Computed values

rhombohedral barium titanate [R3m, #160], Si substitutional on Ba (Si_Ba)
functional: DD-RSH-CAM
(2+/1-) charge transition level above the VBM: 3.95 eV
(2+/1-) charge transition level below the CBM: 1.24 eV

a-In–Ga–Zn–O with cation ratio In:Ga:Zn = 2:1:1, O atom (neighbours Zn at 2.05 Å (which has 4 O), In at 2.16 Å (5 O), In at 2.16 Å (5 O), In at 2.38 Å (6 O); 2.57 Å from the defect) at an O vacancy holding one H (charge -1; as H on metal; the missing O was bonded to 1 Ga and 2 Zn; nearest metals Zn at 1.6 Å, Ga at 1.6 Å, Zn at 2.6 Å, Zn at 2.7 Å and Zn at 3.4 Å)
functional: DFT-r2SCAN
remark: such values missed their lab check; a learned potential made the glass; it may ionize in a larger cell; metals trap two of the electrons, and in HSE06 such forms are almost never as stable as charge +1
C_Q (e²qQ/h) of ¹⁷O: -1.06 MHz
quadrupolar asymmetry parameter η_Q: 0.68

4H-silicon carbide [P6_3mc, #186], N substitutional on C adjacent to a P substitutional on Si (N_C–P_Si), 4H polytype, charge 0, Cs symmetry, local vibrational mode: the 3rd highest of 3, mostly of atoms other than the defect's P and N, in a phonon gap
functional: RPBE at r2SCAN's lattice
remark: its lab check passed, but had no case like this
wave number within the harmonic approximation: 673 cm-1

an O vacancy with added 2 H near the interface of monoclinic HfO2(001) on amorphous SiO2, 2.0 Å into the amorphous SiO2 from interface 1
functional: DFT-HSE06
remark: one site in one model; the passivant doesn't stay bonded at the defect; this method missed its lab check
isotropic hyperfine coupling constant A_iso of the 177Hf nucleus with the most spin density, charge state +3: 226.6 MHz

wurtzite ZnO containing 25 at.% beryllium relative to total cations, (0001) film under +3% biaxial strain, one quasirandom Zn36Be12O48 supercell, lowest of the unconstrained polarization-reversal paths found, 48 f.u. reversed
functional: r2SCAN+rVV10
saddle-point volume per cation site: 21.47 Å^3
axial ratio c/a at the transition state: 1.540
calculated electronic band gap (at the transition state): 1.99 eV

gaseous CrCp(CO)2(NO), name: dicarbonyl(cyclopentadienyl)(nitrosyl)chromium
functional: ωB97M-V//ωB97X-D3(BJ)
remark: spin-contaminated
ΔE for cation relaxation from the neutral equilibrium structure: -0.39 eV

gaseous VO(OiPr)3, name: triisopropoxooxovanadium
functional: G0W0@ωB97X-D3(BJ)//ωB97X-D3(BJ)
remark: not checked against measurements
electron binding energy of occupied level 19, numbered downward from the highest with degenerate levels taken together: 24.4 eV
electron binding energy of occupied level 20, numbered downward from the highest with degenerate levels taken together: 27.5 eV
electron binding energy of occupied level 21, numbered downward from the highest with degenerate levels taken together: 30.0 eV

Si/Ti-terminated (131) surface of C54-type TiSi2 containing one Ta-on-Ti point defect 4.6 Å deep, crystal axes a, b, c in order of increasing length
functional: RPBE on rescaled rev-vdW-DF2 geometries
remark: the same calculation in rev-vdW-DF2 missed its lab check on pure metals
energy to replace one titanium atom with tantalum using the elemental solids as reservoirs: 0.15 eV

wurtzite Al0.67Sc0.33N(0001) thin-film capacitor with its top and bottom Pt(111) electrodes shorted together, 8 cation planes thick, ordered alloy with zigzag chains of the rarer cation, fcc Pt strained to fit the film, abrupt single-domain model, polarized from bottom to top, with one added H atom in the layer of cation plane 2 from the bottom, one per 55 Å², neutral cell
functional: PBEsol on r2SCAN+rVV10 geometries
remark: not checked against measurements
added-H formation energy with H2 at 0 K as reference, no corrections: 0.17 eV

Cl loss from SiCl4* to give SiCl3* and Cl* on the Si-terminated (110) facet of Mo3Si already carrying 7.4 Br adatoms per nm², supercell area of 1.35 nm²
functional: rev-vdW-DF2
remark: this method missed its lab check on clean surfaces' barriers; the saddle has no imaginary mode on a rigid slab; the layer rearranges into a higher form than its reference, and a lower one may exist; a lower path may have been missed
E_a from the adsorbed reactant: 2.48 eV
transition-state energy relative to the gas-phase reactant: 2.14 eV

one Ta adatom at the triangular-microfaceted B step of the Pt(111) surface
functional: transition-state theory on r2SCAN+rVV10 with PBEsol's prefactor
remark: this method missed its lab check on barriers; the adatom is metastable, as it's lower once it enters or rearranges the surface; the slab's magnetism may be an artefact; only a scale, as the barrier is under 3 kT
k_terrace per path for hopping (T = 400 °C): 1.7e+11 s⁻¹

bare Ir(111) surface, band of the bend of CH bonded to two C and Ru (mixed with the rock of CH2 bonded to two C; the 4th highest in wavenumber of 5 such; 8 modes per cell) at the reacting site after the step Ru(EtCp)2 → C14H17Ru* + H* (Ru(EtCp)2 dissociates at a C-H bond of an ethyl's CH3), 1.0 nm² surface cell
functional: DFT-PBEsol
remark: such values missed their lab check in r2SCAN+rVV10; the product may have lower forms
intensity-weighted mean harmonic frequency: 865 cm-1

m-ZrO2 (space group P21/c) with substitutional La at 3.12% and Sc at 3.12% of cation sites plus charge-compensating vacancies at 1.56% of O sites, 0 GPa, Zr30LaScO63 quasirandom supercell, single configuration
functional: r2SCAN+rVV10
mean q_B(La): 2.13 e
mean q_B(Zr): 2.68 e
mean q_B(Sc): 2.13 e
mean q_B(O): -1.34 e

Si_3≡C• defect near the interface of SiO2 on the polar faces of 4H-SiC, 0.8 Å into the 4H-SiC from interface 2, the C face, (000-1), of 4H-SiC against SiO2, total charge 0, reaction: C• + H2S → C-SH + H
functional: r2SCAN+rVV10
remark: one path at one site in one model; the bonds that change differ from those named; the end is hardly a minimum; not checked against measurements
final-state energy relative to the isolated neutral dangling bond and gas-phase H2S: 2.17 eV

dissociation of adsorbed HCOOH into adsorbed CHOH and O on CH3-precovered Ru(0001) (5.9 CH3 per nm²), supercell area of 1.02 nm²
functional: optB88-vdW//rev-vdW-DF2
remark: the same calculation in rev-vdW-DF2 missed its lab check on clean surfaces' barriers
E_a from the adsorbed reactant: 0.95 eV
E_TS(covered) − E_TS(clean), both relative to the gas phase: 0.31 eV

first transition state in the aqueous cleavage of the Si-Sb bond of SiF3-SbH2 (a cluster model of antimony-doped silicon) by water, 3 further explicit waters, in pure water, associative path; at this point: Si-O forms and H transfer
functional: B3LYP-D4/C-PCM
Si–Sb_LG distance (LG: leaving group): 2.599 Å
imaginary frequency magnitude: 195 cm-1
Si-O distance (forming bond): 2.258 Å
∠(forming bond, bond to LG): 175 deg

interstitial O at the Σ11 (113)[1-10] symmetric tilt grain boundary in fluorite NiSi2, one solute per 0.72 nm² of boundary area
functional: RPBE
remark: not checked against measurements; it's nearly two separate defects in one place; the fracture surfaces are metastable; the cut leaves faces that lie above the crystal's plain ones
solute-induced change in the work of separation per solute atom in the Rice-Wang model, lowest-energy site on either fracture surface (negative = embrittling): -0.58 eV

HfO2:(Al,Nb) in the polar Pca2₁ phase, on 6.25% and 6.25% of cation sites respectively, coherent with the (001) plane of the polar phase at -2% biaxial strain, in its own most stable orientation, one SQS supercell (Hf28Al2Nb2O64)
functional: DFT-r2SCAN
remark: not checked against measurements
calculated electronic band gap (counting any defect levels): 3.60 eV

bare TiN(100), F atom (bonded to Ta, and to Ti of the surface; one of 4 alike) of intact adsorbed TaF5, coverage 0.86 per nm²
functional: PBEsol ΔSCF on r2SCAN+rVV10 geometries
remark: its lab check passed, but had no case like this
BE(F 1s) relative to the Fermi edge with single-line experimental calibration: 685.80 eV

gaseous GaC9H23N2O in the saturated vapor over solid Ga2(C7H17N2O)2(Me)4 (C7H17N2O has SMILES CN(C)CC([O-])CN(C)C), molecular crystal, space group P-1, 1 formula unit per primitive cell, hypothetical packing copied from the In analogue, an ordered model of a disordered crystal
functional: r2SCAN-D4//rev-vdW-DF2
remark: the same calculation in rev-vdW-DF2 missed its lab check on differences between like compounds; melting and decomposition are ignored; this method overstates metal-organics' vapor pressures, on average over tenfold
equilibrium mole fraction at the temperature corresponding to a vapor pressure of 1 mmHg: 0.98

O at a subsurface interstitial site of the Co/Si-terminated CoSi2(110) surface, least strongly bound atom of the O adlayer (4.9 nm⁻², 4 per cell), lowest-energy site at a depth of 2.15 to 4.3 Å, other adatoms remaining on the surface
functional: rev-vdW-DF2
vibrational wavenumber of O in the frozen host (lowest of its three modes): 162 cm-1
median of the three oxygen vibration frequencies in the rigid-lattice approximation: 470 cm-1
highest of the three vibrational frequencies of O (host atoms fixed): 737 cm-1

pristine Ag(111), ordered monolayer of the carboxylic acid C12H22O2 (R-COOH → RCOO* + ½ H2, R = undec-10-enyl), packing density 4.63 molecules/nm², 1 per supercell
functional: rev-vdW-DF2
remark: this kind of calculation missed its lab check
z_max(molecules) − z_max(uncoated surface), excluding H atoms: 14.1 Å

a-InZnO (In:Zn = 5:1), In atom (bonded to 6 O; 2.72 Å from the defect) at interstitial H (charge -1; as a hydroxyl; nearest metals Zn at 2.5 Å, Zn at 2.6 Å, In at 2.7 Å, In at 2.7 Å and In at 2.8 Å)
functional: LAK on r2SCAN geometries
remark: such values missed their lab check, which had only other elements; a learned potential made the glass; it may ionize in a larger cell; metals trap two of the electrons, and in HSE06 such forms are almost never as stable as charge +1
¹¹⁵In quadrupole coupling C_Q (eQV_zz/h): 142 MHz

extra Mn atom in organosilicate glass (SiCOH) with one methyl group to each Si, charge state +1, E_F at midgap, averaged over the lowest-energy site of each cell
functional: PBEsol on r2SCAN geometries
remark: not checked against measurements; the glass is a bond-switching model
solution energy with respect to elemental bulk Mn: 3.73 eV
E_sol vs. isolated Mn atom: -0.82 eV

reaction SiH3OC(CH3)(CHC(CH3)(O))* → acac* + SiH3* on Ni/Si-terminated NiSi(010) (axes b < a < c), acac: acetylacetonate
functional: optB88-vdW//rev-vdW-DF2
remark: the same calculation in rev-vdW-DF2 missed its lab check; a lower, chelated state may have been missed
E_a from the adsorbed reactant: 0.60 eV

CH2CCHNH adsorbed on Al/Cu-terminated θ-CuAl2(101)
functional: RPBE//rev-vdW-DF2
remark: the same calculation in rev-vdW-DF2 missed its lab check
formation energy (gas-phase references: CH4, NH3, H2): 4.33 eV

diamond (Fd-3m) with Sn on 1.56% of the C sites (2.8×10²¹ cm⁻³), periodic array of neutral dopants, at the undoped r2SCAN lattice, no spin-orbit coupling
functional: TASK on r2SCAN geometries
remark: the same calculation in HSE06 missed its lab check; other states lie between the host-like edges
calculated bandgap shift upon doping, measured between the host-like band edges: -0.545 eV

La-substituted Pbca Hf0.5Zr0.5O2 (6.25% of cation sites) carrying both compensating (1.56%) and uncompensated (3.12%) vacancies on the O sublattice, 0 GPa, Hf15Zr15La2O61 quasirandom supercell, single configuration
functional: DFT (LDA)
remark: not checked against measurements
calculated electronic band gap (counting any defect levels): 0.44 eV

a-InGaO (In:Ga = 3:1), In atom (with a share of the trapped electrons; neighbours O at 2.12, 2.15, 2.18, 2.22 and 2.61 Å; nearest metal Ga at 2.61 Å; 3.73 Å from the defect) at interstitial H (charge -1; as a hydroxyl; nearest metals Ga at 2.3 Å, In at 2.4 Å, Ga at 2.6 Å, In at 2.6 Å and In at 3.4 Å)
functional: LAK ΔSCF on r2SCAN geometries
remark: not checked against measurements; a learned potential made the glass; it may ionize in a larger cell; metals trap two of the electrons, and in HSE06 such forms are almost never as stable as charge +1; without the cell's charged background, about 0.2 eV higher per unit of positive charge
In 3d core-level shift (CLS) from the mean In binding energy in the pristine film: -0.64 eV

monoclinic hafnium oxide [P2_1/c, #14], F substitutional on O adjacent to a Ti substitutional on Hf (F_O–Ti_Hf), oxygen site having 3 hafnium neighbours, mean distance 2.08 Å, excess of spin-up over spin-down worth 1 μB at charge 0 and 2 μB at charge -1
functional: HISS
remark: from an extrapolated curve; such barriers missed their lab check, and real ones can be far lower
classical activation energy for electron capture at charge 0, from the CC diagram: 0.00 eV

reaction SiH4* → SiH3* + H* on Si-terminated tetragonal MoSi2(112) precovered with 3.6 (Cp) per nm², supercell area of 1.65 nm²
functional: rev-vdW-DF2
remark: the barrier may be too high, as the path starts above the reactants' lowest state; the layer rearranges into a higher form than its reference, and a lower one may exist; the search may have missed a lower arrangement of the layer
silicon-hydrogen distance in the activated complex (bond being broken): 1.76 Å
transition-state imaginary-mode wavenumber with immobile slab atoms, sign dropped: 262 cm-1
net Bader charge on the adsorbate in the activated complex: -0.35 e
zero-point energy contribution to the forward activation barrier: -0.05 eV

wurtzite AlN [P63mc], Ca on Al's site next to Ca on Al's site, charge +1, spin 3/2, about C1 symmetry, nucleus: Ca with 5 N at 2.17 to 2.89 Å, part of the defect, 2.22 Å from the atom with the most spin
functional: r2SCAN on HSE06 geometries
remark: the ground state is unsure
⁴³Ca quadrupolar coupling constant C_Q: -2.68 MHz
net unpaired spin inside the atomic Voronoi polyhedron: 0.082 electrons